Formula; Case; Theory; Remark; Result
oxygen-doped 2H-MoTe2 (P63/mmc) at a doping concentration of 1.6×10²¹ cm⁻³ (6.25% of Te sites); bulk layered crystal, periodic array of neutral dopants, at the undoped r2SCAN+rVV10 lattice, no spin-orbit coupling; r2SCAN on r2SCAN+rVV10 geometries; not checked against measurements; "shift of the valence band maximum on doping, referenced to the host atomic cores 0.331 eV; Bloch character retained by the valence band edge 61 %; O contribution to the valence band maximum 12 %; dopant-induced CB edge shift (host-core reference) 0.121 eV; spectral weight retained by the conduction band edge 69 %; atom-projected weight of O at the conduction band edge EC 0.8 %"
GaN:B (P63mc, [B] = 1.2×10²¹ cm⁻³, 2.78% of Ga sites); periodic array of neutral dopants, at the undoped r2SCAN lattice, no spin-orbit coupling; LAK on r2SCAN geometries; not checked against measurements; "shift of the valence band maximum on doping, referenced to the host atomic cores 0.021 eV; Bloch character retained by the valence band edge 96 %; B contribution to the valence band maximum 0.1 %; dopant-induced CB edge shift (host-core reference) -0.045 eV; spectral weight retained by the conduction band edge 98 %; atom-projected weight of B at the conduction band edge EC 1.0 %"
GaAlAs2 (P-4m2) with O on 6.25% of the As sites (1.4×10²¹ cm⁻³); ordered alloy, periodic array of neutral dopants, at the undoped r2SCAN lattice, site symmetry mm2, no spin-orbit coupling; r²SCAN; "not checked against measurements; another form is close in energy, and other methods may prefer it"; "shift of the valence band maximum on doping, referenced to the host atomic cores -0.158 eV; Bloch character retained by the valence band edge 79 %; O contribution to the valence band maximum 1.8 %; exchange splitting of the valence band maximum (minority minus majority spin) 0.025 eV"
anatase TiO2 (I41/amd) with Ge on 6.25% of the Ti sites (1.8×10²¹ cm⁻³); periodic array of neutral dopants, at the undoped r2SCAN lattice, no spin-orbit coupling; TASK on r2SCAN geometries; not checked against measurements; "shift of the valence band maximum on doping, referenced to the host atomic cores 0.021 eV; Bloch character retained by the valence band edge 99 %; Ge contribution to the valence band maximum 0.0 %; dopant-induced CB edge shift (host-core reference) 0.070 eV; spectral weight retained by the conduction band edge 89 %; atom-projected weight of Ge at the conduction band edge EC 0.0 %"
Br-doped SnO2 (P42/mnm, 1.04% of O sites substituted, 5.7×10²⁰ cm⁻³); periodic array of neutral dopants, at the undoped r2SCAN lattice, site symmetry mm2, no spin-orbit coupling; TASK on r2SCAN geometries; "not checked against measurements; another form is close in energy, and other methods may prefer it"; "shift of the valence band maximum on doping, referenced to the host atomic cores -0.004 eV; Bloch character retained by the valence band edge 96 %; Br contribution to the valence band maximum 1.4 %; dopant-induced CB edge shift (host-core reference) -0.038 eV; spectral weight retained by the conduction band edge 98 %; atom-projected weight of Br at the conduction band edge EC 0.6 %"
heavily doped InP (F-43m) with 3.12% substitution of In by Ca ([Ca] = 6.1×10²⁰ cm⁻³); periodic array of neutral dopants, at the undoped r2SCAN+rVV10 lattice, no spin-orbit coupling; HSE06 on r2SCAN geometries; not checked against measurements; "shift of the valence band maximum on doping, referenced to the host atomic cores 0.041 eV; Bloch character retained by the valence band edge 97 %; Ca contribution to the valence band maximum 1.4 %; dopant-induced CB edge shift (host-core reference) 0.086 eV; spectral weight retained by the conduction band edge 94 %; atom-projected weight of Ca at the conduction band edge EC 0.1 %"
wurtzite-structure CdSe (P6₃mc) with an Al concentration of 1.1×10²¹ cm⁻³, i.e. 6.25% of the Cd replaced; periodic array of neutral dopants, at the undoped r2SCAN+rVV10 lattice, no spin-orbit coupling; r²SCAN; not checked against measurements; "shift of the valence band maximum on doping, referenced to the host atomic cores -0.066 eV; Bloch character retained by the valence band edge 83 %; Al contribution to the valence band maximum 0.1 %; dopant-induced CB edge shift (host-core reference) -0.151 eV; spectral weight retained by the conduction band edge 96 %; atom-projected weight of Al at the conduction band edge EC 4.1 %"
F-43m phase of BP with Ge-for-P substitution at 6.25% of the P positions (doping level 2.7×10²¹ cm⁻³); periodic array of neutral dopants, at the undoped r2SCAN lattice, no spin-orbit coupling; LAK on r2SCAN geometries; not checked against measurements; "shift of the valence band maximum on doping, referenced to the host atomic cores 0.333 eV; Bloch character retained by the valence band edge 89 %; Ge contribution to the valence band maximum 8.5 %; dopant-induced CB edge shift (host-core reference) 0.153 eV; spectral weight retained by the conduction band edge 98 %; atom-projected weight of Ge at the conduction band edge EC 2.4 %"
P-4m2 Si3Ge with 7.5×10²⁰ V atoms/cm³ occupying 6.25% of the Ge positions; ordered alloy, periodic array of neutral dopants, at the undoped r2SCAN lattice, no spin-orbit coupling; HSE06 on r2SCAN geometries; not checked against measurements; "shift of the valence band maximum on doping, referenced to the host atomic cores -0.173 eV; Bloch character retained by the valence band edge 79 %; V contribution to the valence band maximum 9.8 %; exchange splitting of the valence band maximum (minority minus majority spin) 0.139 eV"
cubic ZnS:In (F-43m) with In_Zn on 1.56% of Zn sites, 4.0×10²⁰ cm⁻³; periodic array of neutral dopants, at the undoped r2SCAN lattice, no spin-orbit coupling; TASK on r2SCAN geometries; not checked against measurements; "shift of the valence band maximum on doping, referenced to the host atomic cores 0.004 eV; Bloch character retained by the valence band edge 99 %; In contribution to the valence band maximum 0.2 %; exchange splitting of the valence band maximum (minority minus majority spin) 0.009 eV; dopant-induced CB edge shift (host-core reference) -0.085 eV; spectral weight retained by the conduction band edge 51 %"
AlSb (F-43m) with Si on 3.12% of the Al sites (5.4×10²⁰ cm⁻³); periodic array of neutral dopants, at the undoped r2SCAN+rVV10 lattice, no spin-orbit coupling; TASK on r2SCAN geometries; not checked against measurements; "shift of the valence band maximum on doping, referenced to the host atomic cores -0.018 eV; Bloch character retained by the valence band edge 100 %; Si contribution to the valence band maximum 0.4 %; exchange splitting of the valence band maximum (minority minus majority spin) 0.011 eV"
AlN (P63mc) with In on 2.78% of the Al sites (1.3×10²¹ cm⁻³); periodic array of neutral dopants, at the undoped r2SCAN lattice, no spin-orbit coupling; LAK on r2SCAN geometries; not checked against measurements; "shift of the valence band maximum on doping, referenced to the host atomic cores 0.018 eV; Bloch character retained by the valence band edge 92 %; In contribution to the valence band maximum 2.3 %; dopant-induced CB edge shift (host-core reference) -0.238 eV; spectral weight retained by the conduction band edge 92 %; atom-projected weight of In at the conduction band edge EC 12 %"
InGaZnO4 (R3m) with Ge on 4% of the Ga sites (4.9×10²⁰ cm⁻³); crystal with Ga and Zn in separate layers, periodic array of neutral dopants, at the undoped r2SCAN lattice, no spin-orbit coupling; LAK on r2SCAN geometries; not checked against measurements; "shift of the valence band maximum on doping, referenced to the host atomic cores -0.018 eV; Bloch character retained by the valence band edge 97 %; Ge contribution to the valence band maximum 0.0 %; dopant-induced CB edge shift (host-core reference) -0.054 eV; spectral weight retained by the conduction band edge 99 %; atom-projected weight of Ge at the conduction band edge EC 1.5 %"
α-Ga2O3 (R-3c) with Nb on 3.12% of the Ga sites (1.3×10²¹ cm⁻³); periodic array of neutral dopants, at the undoped r2SCAN lattice, no spin-orbit coupling; LAK on r2SCAN geometries; not checked against measurements; "shift of the valence band maximum on doping, referenced to the host atomic cores -0.036 eV; Bloch character retained by the valence band edge 97 %; Nb contribution to the valence band maximum 0.1 %; exchange splitting of the valence band maximum (minority minus majority spin) 0.006 eV; dopant-induced CB edge shift (host-core reference) 0.103 eV; spectral weight retained by the conduction band edge 96 %"
sulfur-doped 2H-WSe2 (P63/mmc) at a doping concentration of 2.0×10²¹ cm⁻³ (6.25% of Se sites); bulk layered crystal, periodic array of neutral dopants, at the undoped r2SCAN+rVV10 lattice, no spin-orbit coupling; HSE06 on r2SCAN+rVV10 geometries; not checked against measurements; "shift of the valence band maximum on doping, referenced to the host atomic cores 0.015 eV; Bloch character retained by the valence band edge 100 %; S contribution to the valence band maximum 2.4 %; dopant-induced CB edge shift (host-core reference) 0.019 eV; spectral weight retained by the conduction band edge 97 %; atom-projected weight of S at the conduction band edge EC 1.3 %"
ZnSe (F-43m) with N on 3.12% of the Se sites (6.9×10²⁰ cm⁻³); periodic array of neutral dopants, at the undoped r2SCAN lattice, no spin-orbit coupling; LAK on r2SCAN geometries; not checked against measurements; "shift of the valence band maximum on doping, referenced to the host atomic cores 0.030 eV; Bloch character retained by the valence band edge 96 %; N contribution to the valence band maximum 3.2 %; dopant-induced CB edge shift (host-core reference) -0.143 eV; spectral weight retained by the conduction band edge 93 %; atom-projected weight of N at the conduction band edge EC 2.8 %"